When an O atom (neighbours Ga at 1.84 Å (which has 4 O), Ga at 1.87 Å (4 O), Ga at 1.88 Å (5 O); 1.93 Å from the defect) at an O vacancy (charge +2; the missing O was bonded to 3 Ga; nearest metals Ga at 2.0 Å, Ga at 2.1 Å, Ga at 2.7 Å, Ga at 2.9 Å and Ga at 3.3 Å) in amorphous Ga-Zn oxide (Ga:Zn = 5:1) is calculated with HSE06 ΔSCF on r2SCAN geometries (remark: not checked against measurements; a learned potential made the glass; includes a lasting rearrangement of the glass; without the cell's charged background, about 0.2 eV higher per unit of positive charge), the core-level O 1s binding-energy shift (relative to its element's mean in the defect-free film) is 0.63 eV.
When an O atom (bonded to C, and to Hf of the surface) of intact adsorbed EtCOOH on HfO2(-111) (monoclinic, clean surface) (θ = 0.76 nm⁻²) is calculated with PBEsol ΔSCF on r2SCAN+rVV10 geometries (remark: not checked against measurements; at best metastable, as a reacted form is lower; a bond of the surface opens), the core-level O 1s binding-energy shift (relative to O bonded to C in gaseous EtCOOH) is -1.60 eV.
When an O atom (bonded to 2 Si at 1.64 Å with an angle of 149°; 1.6 Å from the defect's centre; at the Si/SiO2 interface at the channel's lower face) at a Si dangling bond (backed by two Si and one O) (charge 0; spin moment 1 μB; 0.5 Å into the Si from the Si/SiO2 interface at the channel's lower face) in a stack of ZrO2/SiO2 gate stack on Si(001) is calculated with HSE06 ΔSCF (remark: atoms' shifts narrowly missed their lab check; one small model of the interface; the mean of any spin-split line), the core-level O 1s binding-energy shift (relative to the same atom without the defect) is -0.08 eV.
When an O atom (of a hydroxyl; neighbours Ga at 1.95 Å (which has 4 O), Zn at 2.05 Å (4 O), Zn at 2.11 Å (4 O); H at 1.021 Å; 1.02 Å from the defect) at an O vacancy holding two H (charge +2; as one H on metal and a hydroxyl; the missing O was bonded to 2 In and 2 Zn; nearest metals In at 2.1 Å, In at 2.1 Å, Zn at 2.2 Å, Zn at 2.5 Å and Ga at 3.4 Å) in amorphous InGaZnO4 generated with a cooling rate of 3 K/ps is calculated with LAK ΔSCF on r2SCAN geometries (remark: a learned potential made the glass; without the cell's charged background, about 0.2 eV higher per unit of positive charge), the core-level O 1s binding-energy shift (relative to its element's mean in the defect-free film) is 1.50 eV.
When an O atom (neighbours Zn at 2.02 Å (which has 5 O), In at 2.18 Å (6 O), In at 2.25 Å (6 O), In at 2.25 Å (6 O)) in amorphous In-Ga-Zn-O (In:Ga:Zn = 3:1:1) (pristine structure from quench run 7) is calculated with LAK ΔSCF on r2SCAN geometries (remark: not checked against measurements; a learned potential made the glass), the core-level O 1s binding-energy shift (relative to its element's mean in the defect-free film) is -0.28 eV.
When an O atom (bonded to 2 Si at 1.59 to 1.60 Å with an angle of 155°; 2.5 Å from the defect's centre; 2.1 Å into the amorphous SiO2 from the interface) at interstitial H (charge -1; 4.1 Å into the amorphous SiO2 from the interface) in a stack of layer of (001)-oriented m-HfO2 with an amorphous SiO2 underlayer is calculated with r2SCAN ΔSCF on HSE06 geometries (remark: atoms' shifts narrowly missed their lab check; one small model of the interface), the core-level O 1s binding-energy shift (relative to the same atom without the defect) is -0.51 eV.
When Al on Y's site next to Ge on Y's site in cubic Y2O3 [Ia-3] (charge +1, on the Y site with 6 O at 2.28 Å and the Y site with 6 O at 2.25 to 2.33 Å, atom: O with 1 Ge at 1.78 Å and 2 Y at 2.37 to 2.38 Å, 1.8 Å from the defect) is calculated with HSE06 ΔSCF on r2SCAN geometries (remark: such values missed their lab check), the core-level O 1s binding-energy shift (relative to the perfect crystal) is 0.85 eV.
We ran PBEsol ΔSCF on HSE06 geometries on an O atom (bonded to 1 Si at 1.59 Å and 1 Ga at 1.81 Å with an angle of 125°; 4.3 Å from the defect's centre; 1.0 Å into the amorphous SiO2 from the interface at the Ga face (0001) of GaN) at an N vacancy with added O (charge -1; 1.4 Å into the GaN from the interface at the Ga face (0001) of GaN) in a stack of SiO2/GaN stack with interfaces on the polar GaN faces (remark: atoms' shifts narrowly missed their lab check; one small model of the interface) and found that its core-level O 1s binding-energy shift (relative to the mean line inside the amorphous SiO2 without the defect) is -2.04 eV, its initial-state part of the O 1s shift (relative to the mean line inside the amorphous SiO2 without the defect) is -1.02 eV and its final-state (screening) part of the O 1s shift (relative to the mean line inside the amorphous SiO2 without the defect) is -1.02 eV.
When a hydroxyl's O at interstitial H (charge -1; with two electrons trapped on metals) in amorphous In-Ga mixed oxide with a molar In-to-Ga ratio of 1:1 is calculated with LAK ΔSCF on r2SCAN geometries (remark: a learned potential made the glass; without the cell's charged background, about 0.2 eV higher per unit of positive charge; some sites may ionize in a larger cell; some sites aren't minima in HSE06; most sites include a lasting rearrangement of the glass; most sites are probably less stable than at charge +1), the core-level O 1s binding-energy shift (relative to its element's mean in the defect-free film, mean over 32 sites) is 1.12 eV, the core-level O 1s binding-energy shift (relative to its element's mean in the defect-free film, lowest of 32 sites) is 0.25 eV, the core-level O 1s binding-energy shift (relative to its element's mean in the defect-free film, highest of 32 sites) is 2.34 eV, the core-level O 1s binding-energy shift (relative to its element's mean in the defect-free film, mean over the 3 sites where it's bonded to 2 Ga) is 1.41 eV, the core-level O 1s binding-energy shift (relative to its element's mean in the defect-free film, mean over the 9 sites where it's bonded to 2 In and 1 Ga) is 1.27 eV and the core-level O 1s binding-energy shift (relative to its element's mean in the defect-free film, mean over the 7 sites where it's bonded to 3 In) is 1.14 eV.
When an O atom (bonded to 1 H at 0.99 Å and 2 Al at 1.79 to 1.83 Å; bonded to the added H; 3.7 Å into the amorphous Al2O3 from the interface) at interstitial H (charge +1; 4.5 Å into the amorphous Al2O3 from the interface) in a stack of amorphous Al2O3 on the (-201) surface of β-Ga2O3 is calculated with r2SCAN ΔSCF on HSE06 geometries (remark: atoms' shifts narrowly missed their lab check; one small model of the interface; the glass has partly ordered; includes a wider rearrangement of the stack; includes this model's interface dipole), the core-level O 1s binding-energy shift (relative to the mean line inside the β-Ga2O3 without the defect) is 1.94 eV.
We ran r2SCAN ΔSCF on an O atom (bonded to 1 Hf at 1.98 Å and 1 Zr at 1.99 Å with an angle of 153°; 2.8 Å from the defect's centre; 4.2 Å into the orthorhombic Hf0.5Zr0.5O2 from the electrode's outer plane that the polarization points away from) at N on O's site (1.8 Å into the orthorhombic Hf0.5Zr0.5O2 from the electrode's outer plane that the polarization points away from) in a stack of orthorhombic-phase Hf0.5Zr0.5O2 layer contacted on both sides by tungsten (001) (remark: atoms' shifts narrowly missed their lab check; one small model of the interface) and found that its core-level O 1s binding-energy shift (relative to the same atom without the defect) is 0.32 eV.
When an O atom (of a hydroxyl; neighbours In at 2.20 Å (which has 5 O), In at 2.27 Å (4 O), In at 2.27 Å (6 O); H at 1.028 Å; 1.03 Å from the defect) at interstitial H (charge -1; as a hydroxyl; nearest metals In at 2.5 Å, In at 2.6 Å, In at 2.8 Å, In at 2.9 Å and In at 3.3 Å) in non-crystalline In2O3 is calculated with r2SCAN ΔSCF (remark: a learned potential made the glass; it may ionize in a larger cell; metals trap two of the electrons, and in HSE06 such forms are almost never as stable as charge +1; without the cell's charged background, about 0.2 eV higher per unit of positive charge), the core-level O 1s binding-energy shift (relative to its element's mean in the defect-free film) is 0.84 eV.
We ran HSE06 ΔSCF on r2SCAN geometries on an O atom (neighbours Ga at 1.87 Å (which has 5 O), Ga at 1.92 Å (4 O), In at 2.33 Å (6 O), In at 2.45 Å (6 O); 1.84 Å from the defect) at an O vacancy (charge +2; the missing O was bonded to 3 In and 1 Ga; nearest metals In at 2.1 Å, Ga at 2.4 Å, In at 2.5 Å, In at 2.7 Å and Ga at 3.3 Å) in amorphous In-Ga mixed oxide with a molar In-to-Ga ratio of 3:1 (remark: not checked against measurements; a learned potential made the glass; without the cell's charged background, about 0.2 eV higher per unit of positive charge) and found that its core-level O 1s binding-energy shift (relative to its element's mean in the defect-free film) is 0.56 eV.
We ran HSE06 ΔSCF on an O atom (bonded to 2 Si at 1.60 to 1.61 Å with an angle of 150°; 3.1 Å from the defect's centre; 3.6 Å into the amorphous SiO2 from the interface at the Si face (0001) of 4H-SiC) at an O vacancy with added 2 H (charge 0; 1.0 Å into the amorphous SiO2 from the interface at the Si face (0001) of 4H-SiC) in a stack of SiO2 on polar 4H-SiC surfaces (remark: atoms' shifts narrowly missed their lab check; one small model of the interface) and found that its core-level O 1s binding-energy shift (relative to the same atom without the defect) is -0.16 eV.
When an O atom (of a hydroxyl; neighbours Ga at 1.86 Å (which has 4 O), In at 2.21 Å (6 O); H at 1.027 Å; 1.03 Å from the defect) at interstitial H (charge -1; as a hydroxyl; nearest metals Ga at 2.3 Å, Zn at 2.6 Å, In at 2.7 Å, Ga at 2.7 Å and Ga at 3.0 Å) in amorphous In-Ga-Zn oxide (In:Ga:Zn = 3:2:1) is calculated with r2SCAN ΔSCF (remark: a learned potential made the glass; it may ionize in a larger cell; metals trap two of the electrons, and in HSE06 such forms are almost never as stable as charge +1; without the cell's charged background, about 0.2 eV higher per unit of positive charge), the core-level O 1s binding-energy shift (relative to its element's mean in the defect-free film) is 1.10 eV.
When an O atom (of a hydroxyl; neighbours In at 2.16 Å (which has 6 O), In at 2.22 Å (5 O), Zn at 2.28 Å (5 O); H at 0.964 Å; 0.96 Å from the defect) at interstitial H (charge +1; as a hydroxyl; nearest metals In at 2.7 Å, In at 2.8 Å, Zn at 2.8 Å, Zn at 2.8 Å and Ga at 3.1 Å) in amorphous In-Ga-Zn-O (In:Ga:Zn = 2:1:3) is calculated with r2SCAN ΔSCF (remark: a learned potential made the glass; includes a lasting rearrangement of the glass; without the cell's charged background, about 0.2 eV higher per unit of positive charge), the core-level O 1s binding-energy shift (relative to its element's mean in the defect-free film) is 1.25 eV.